formula	space group	system	theory	remark	result
the aqueous equilibrium [Co(C2H3N3)(H2O)5]²⁺ + C2H3N3 ⇌ [Co(C2H3N3)2(H2O)4]²⁺ + H2O	-	ligand, in any protonation state: 1,2,4-triazole	r2SCAN-D4/SMD//B3LYP-D4 with no outer waters	the same calculation in ωB97M-V/SMD missed its lab check; the method's mean absolute error on like measurements is 8.8 log units	log K for binding at 25 °C -0.4
a single Ru adatom on Mo(110) with Ni in a quarter of its top layer	-	-	GGA-PBEsol	not checked against measurements; the added element's arrangement is assumed	surface migration energy by the hopping mechanism, easiest direction 0.817 eV; exchange diffusion barrier with a surface atom 0.951 eV
InGaZnO4 in the amorphous state	-	Zn atom (bonded to 4 O; 3.82 Å from the defect) at interstitial H (charge -1; as a hydroxyl; nearest metals Zn at 2.3 Å, Zn at 2.5 Å, Ga at 2.6 Å, Zn at 2.6 Å and Ga at 2.7 Å)	HSE06 on r2SCAN geometries	such values missed their lab check; a learned potential made the glass; metals trap two of the electrons, and in HSE06 such forms are almost never as stable as charge +1	C_Q (e²qQ/h) of ⁶⁷Zn 22.6 MHz
HfF4(100)	-	reaction Hf* + 4 F* + 2 H(Me2amd)(g) → Hf vacancy + HfF2(Me2amd)2(g) + 2 HF(g) (Me2amd = N,N'-dimethylacetamidinate) at a top Hf atom (originally bonded to 6 F), 1.52 nm² cell	rev-vdW-DF2//r2SCAN+rVV10	r2SCAN+rVV10 missed its lab check on which materials etch	ΔE_overall per atom removed 3.40 eV
oxygen vacancy near the a-Al2O3/a-In3GaZn2O8 interface	-	2.4 Å into the amorphous In3GaZn2O8 from interface 2, total charge 0, reaction: the O vacancy + H2 → 2 H on its cations	HISS	one path at one site in one model; not checked against measurements	initial-state energy, EIS, with the lone neutral site and H2 in the gas phase as the energy zero 0.64 eV; energy of the transition state with respect to the neutral site plus free H2 2.32 eV; EFS − E(site⁰) − E(H2, gas) 0.83 eV
surface reaction N2H4* + F* ⟶ NH2NH* + HF* on the W(110) slab	-	-	harmonic transition-state theory on RPBE//rev-vdW-DF2	-	common logarithm of the rate constant of the back reaction in s⁻¹ per site, at 300 °C and unit coverages 8.7
diamond cubic Si	#227	substitutional tellurium atom (Te_{Si}), charge +1, spin 1/2, about Td symmetry, nucleus: Si with 4 Si at 2.36 Å, 4.26 Å from the atom with the most spin, mean of 12 alike	r2SCAN on HSE06 geometries	probably depends on the cell's size; sensitive to the k-mesh; rough, as it's sensitive to the k-mesh; the isotropic part lacks core polarization	A_iso(²⁹Si) -5.29 MHz; anisotropic ²⁹Si hyperfine constant b (A∥ = a + 2b) -0.08 MHz
oxygen at the (10-12)[1-210] symmetric tilt grain boundary in hcp titanium	-	preferred segregation site, areal solute density 1/0.81 nm⁻²	r²SCAN	the host has moments that may be an artifact	nearest Ti neighbor distance of the O solute 2.05 Å; site volume of the O solute from Voronoi tessellation 8.8 Å^3
amorphous Ga2O3	-	Ga atom (with a share of the trapped electrons; neighbours O at 1.96, 1.98, 2.01 and 2.16 Å; nearest metal Ga at 2.49 Å; 2.76 Å from the defect) at interstitial H (charge -1; as a hydroxyl; nearest metals Ga at 2.6 Å, Ga at 2.6 Å, Ga at 2.8 Å, Ga at 2.8 Å and Ga at 2.9 Å)	r²SCAN	a learned potential made the glass; metals trap two of the electrons, and in HSE06 such forms are almost never as stable as charge +1	change in atomic-sphere s occupancy Δns (same atom, with the defect minus without) 0.06
dried amorphous SiO2, with strained, exposed Si and 1.4 free OH per nm²	-	C atom (bonded to 3 H and Si; C-Si 1.86 Å; one of 2 alike) of intact adsorbed SiMe3(NMe2), coverage 0.69 per nm²	r2SCAN on r2SCAN+rVV10 geometries	one small patch, and a learned potential made the glass; the surface is metastable, as it has a lower form	Bader atomic charge q(C) in the electronic ground state -0.75 e; final-state Bader charge of C, including the core-hole charge -1.39 e; core-hole-induced increase in the adsorbate's Bader electron count (overestimates CT) 0.07; full span of initial-state C 1s XPS shifts within the set of like atoms (highest − lowest) 0.13 eV
amorphous Al2O3 with 7.2 OH per nm²	-	O atom (bonded to C, and to Al of the surface) of intact adsorbed HCOOH, coverage 0.90 per nm²	PBEsol ΔSCF on r2SCAN+rVV10 geometries	not checked against measurements; one small patch, and a learned potential made the glass; the surface is metastable, as it has a lower form; at best metastable, as a reacted form is lower	O 1s BE shift (reference: O attached to C in HCOOH vapor) -0.11 eV
the reaction CH3C(CH2)CH3* → CH3C(CH)CH3* + H* on Ru(10-15)	-	-	harmonic transition-state theory on rev-vdW-DF2	this method missed its lab check on barriers	log10(kf/s⁻¹) at 200 °C 8.0; log10(kf/s⁻¹) at 300 °C 8.8; log10(kf/s⁻¹) at 400 °C 9.4; common logarithm of the rate constant of the back reaction in s⁻¹ per site, at 300 °C and unit coverages 7.0; log10 of the reactive uptake coefficient per gas-surface collision at T = 300 °C 0.0
Bi adatom on free-standing monolayer InSe	-	-	r2SCAN+rVV10	not checked against measurements	charge-neutral formation energy relative to the elemental solid of Bi 2.27 eV
interstitial molecular O2 in amorphous indium zinc oxide (In:Zn = 1:5)	-	EF at the CBM, relative to O2 gas	HSE	a learned potential made the glass; not checked against measurements, and a related check on crystals missed; without dispersion	site-to-site standard deviation of the formation energy E_f in the -1 charge state (sites beside voids) 0.66 eV; site-to-site standard deviation of the formation energy E_f in the -2 charge state (sites beside voids) 0.73 eV
Pd2Si	#189	0.2 at.% Pd-rich	PBEsol + dilute-defect thermodynamics	the same calculation in r2SCAN missed its lab check on diffusion in compounds; a lower path may exist; may depend on the cell's size; the crystal distorts easily, so it may depend on the cell	effective diffusion activation energy parallel to c at 300 °C, divacancy mechanism, including formation and migration terms 2.69 eV
Ir(111) surface with a 1/4 ML (2×2) oxygen overlayer in fcc hollow sites	-	surface O atom (bonded to 3 Ir, and to Al of the adsorbate; 0.1 Å above the adsorbate-free surface's top heavy atom) beside intact adsorbed AlMe2Cl, adsorbate coverage of 0.98 per nm²	PBEsol ΔSCF on r2SCAN+rVV10 geometries	its lab check passed, but had no case like this; at best metastable, as a reacted form is lower	BE(O 1s) relative to the Fermi edge with single-line experimental calibration 530.80 eV